{"formula": "GaN", "case": "Mn_{Ga}–V_{Ga} pair, charge -2, spin 3/2, about Cs symmetry, nucleus: Mn with 4 N at 1.72 to 1.99 Å, part of the defect and with the most spin", "xc": "PBEsol on HSE06 geometries", "remark": "not checked against measurements; may be spin-contaminated", "quadrupole coupling eQVzz/h of ⁵⁵Mn [MHz]": 56.4}